Hf$_4$CN$_2$ (I4/mmm) / DFT (PBEsol) / bulk modulus B: 228 GPa